A neutral O interstitial in Mg2Rh4SnGe (P4/mmm) (32-atom cell, from the pure elements) was studied in OFR2 (remark: doubtful: it includes the strain energy of another functional's geometry), where its ΔEf equals -0.44 eV.

A neutral N interstitial in Sr2Au3CuGa4 (C222) (30-atom cell, from the pure elements) was studied in r2SCAN meta-GGA, where its ΔEf equals 0.53 eV.

Neutral Sn on the Ca site (SnCa) in cubic SnInLaCa (F-43m) (32 atoms per supercell, pure elements as reference) was studied in HSE06 hybrid DFT (remark: doubtful: it includes the strain energy of another functional's geometry), where its ΔEf equals 0.90 eV.

A neutral O vacancy (VO) (site 3 of 3) in monoclinic PtS2O8 (C2/m) (33 atoms per supercell, pure elements as reference) was studied in r2SCAN+D3(BJ), where its ΔEf equals 2.43 eV.

A neutral Nb vacancy (VNb) (site 2 of 2) in hexagonal ZnAuNb4C2 (P-6m2) (32 atoms per supercell, pure elements as reference) was studied in DFT (PBEsol), where its ΔEf equals 4.09 eV.

A neutral Ge vacancy (VGe) in rhombohedral Mn3Ta2Ge (R-3m) (24 atoms per supercell, pure elements as reference) was studied in DFT (PBEsol), where its ΔEf equals 3.52 eV.

A neutral Ba vacancy (VBa) (site 1 of 2) in monoclinic PdRhBa6 (C2/m) (32 atoms per supercell, pure elements as reference) was studied in r2SCAN meta-GGA, where its ΔEf equals 1.78 eV.

Within BEEF-vdW, a neutral K vacancy (VK) (site 1 of 2) in Fischer's salt (CoK3N6O12) (44 atoms per supercell, pure elements as reference) (remark: doubtful: it includes the strain energy of another functional's geometry) is found to have a ΔEf of 4.94 eV.

Within vdW-DF2, neutral Y on the Bi site (YBi) in tetragonal BiYO2F2 (P-4m2) (24 atoms per supercell, pure elements as reference) (remark: doubtful: it includes the strain energy of another functional's geometry) is found to have a ΔEf of -7.09 eV.

A neutral As vacancy (VAs) (site 2 of 3) in monoclinic Ga4In2As5Sb (C2) (24 atoms per supercell, pure elements as reference) was studied in r2SCAN meta-GGA, where its ΔEf equals 2.91 eV.

A neutral Fe vacancy (8-fold site) in Fe8Ga (I4/mmm) (27-atom cell, Ga-rich) was studied in DFT (PBEsol), where its ΔEf equals 2.45 eV.

Within r2SCAN+SOC, a neutral Sn vacancy (VSn) (site 2 of 3) in monoclinic Sn3In2S7 (P2_1/m) (48 atoms per supercell, pure elements as reference) (remark: doubtful: it includes the strain energy of another functional's geometry) is found to have a ΔEf of 1.26 eV.

A neutral Ru vacancy (VRu) in cubic RuNbTa2 (Fm-3m) (32 atoms per supercell, pure elements as reference) was studied in rev-vdW-DF2 (remark: doubtful: it includes the strain energy of another functional's geometry), where its ΔEf equals 4.79 eV.

A neutral Pt vacancy (VPt) (next to 3 Pt) in orthorhombic GaPt3Ba2 (Pmm2) (24 atoms per supercell, pure elements as reference) was studied in r2SCAN+SOC (remark: doubtful: it includes the strain energy of another functional's geometry), where its ΔEf equals 0.90 eV.

Within r2SCAN meta-GGA, a neutral H interstitial in NbWMo14 (P4/mmm) (32-atom cell, from the pure elements) is found to have a ΔEf of 0.54 eV.

Within DFT-LDA, neutral Ge on the Zr site (GeZr) (site 1 of 2) in monoclinic Zr2La2GeO9 (C2/m) (28 atoms per supercell, pure elements as reference) (remark: doubtful: it includes the strain energy of another functional's geometry) is found to have a ΔEf of 5.34 eV.

Within rev-vdW-DF2, neutral Pb on the La site (PbLa) in trigonal PbLa2I2 (P-3m1) (35 atoms per supercell, pure elements as reference) (remark: doubtful: it includes the strain energy of another functional's geometry) is found to have a ΔEf of 2.05 eV.

A neutral Br vacancy (VBr) in monoclinic NaO2Br (P2_1/c) (32 atoms per supercell, pure elements as reference) was studied in DFT-LDA (remark: doubtful: it includes the strain energy of another functional's geometry), where its ΔEf equals 1.42 eV.

Within r2SCAN meta-GGA, neutral Sn on the Mg site (SnMg) (next to 1 Ga, 10 Mg and 1 Sn) in hexagonal SnGaMg14 (P-6m2) (32 atoms per supercell, pure elements as reference) is found to have a ΔEf of -0.18 eV.

A neutral N interstitial defect (N_i) in tetragonal WTi2Ge2 (P4/mbm) (30 atoms per supercell, pure elements as reference) was studied in DFT-LDA (remark: doubtful: it includes the strain energy of another functional's geometry), where its ΔEf equals -1.65 eV.

Within N12, a neutral Ge-on-Sn antisite in GeSiCSn (I212121) (32-atom cell, from the pure elements) is found to have a ΔEf of -0.33 eV.

A neutral Ba vacancy (VBa) in monoclinic InAgBaP2 (C2/m) (30 atoms per supercell, pure elements as reference) was studied in DFT-LDA (remark: doubtful: it includes the strain energy of another functional's geometry), where its ΔEf equals 3.97 eV.

Within DFT (PBEsol), a neutral Rb vacancy (VRb) in orthorhombic PdRb2SSe (Imm2) (35 atoms per supercell, pure elements as reference) is found to have a ΔEf of 2.23 eV.

A neutral Sr vacancy (VSr) in trigonal In6Ag3Sr2 (P31m) (33 atoms per supercell, pure elements as reference) was studied in MACE-MPA-0 (machine-learned potential), where its ΔEf equals 2.38 eV.

Within DFT-LDA, neutral Ti on the Mo site (TiMo) (4-fold site) in monoclinic Mo5Ti5Ge3Si3 (Cm) (32 atoms per supercell, pure elements as reference) (remark: doubtful: it includes the strain energy of another functional's geometry) is found to have a ΔEf of -1.02 eV.

Within r2SCAN meta-GGA, a neutral Sc vacancy in ScTaC2 (Pmmn) (32-atom cell, from the pure elements) is found to have a ΔEf of 7.84 eV.

Neutral Pt on the Cu site (PtCu) (site 1 of 2) in tetragonal Cu2PtFe (I-4m2) (32 atoms per supercell, pure elements as reference) was studied in SevenNet-0 (machine-learned potential), where its ΔEf equals -0.31 eV.

Within DFT (PBEsol), a neutral Cu vacancy (VCu) in tetragonal CuAg7 (I4/mmm) (in the silver-rich limit, using a cell of 32 atoms) is found to have a ΔEf of 0.94 eV.

Within r2SCAN meta-GGA, neutral Ru on the Rh site (RuRh) (site 2 of 2) in tetragonal Al6CoRh3Ru2 (I4/mmm) (24 atoms per supercell, pure elements as reference) is found to have a ΔEf of 0.81 eV.

Within DFT (PBEsol), neutral Pd on the Cu site (PdCu) in orthorhombic CuPd3Y4 (Pmm2) (32 atoms per supercell, pure elements as reference) is found to have a ΔEf of -1.28 eV.

Neutral Sn on the Bi site (SnBi) in trigonal Bi2Sn3PdSr3 (P31m) (27 atoms per supercell, pure elements as reference) was studied in DFT (PBEsol), where its ΔEf equals 0.17 eV.

Within DFT (PBEsol), a neutral Ni vacancy (VNi) (site 2 of 4) in tetragonal Al6CuNi4Pt (P4mm) (24 atoms per supercell, pure elements as reference) is found to have a ΔEf of 1.48 eV.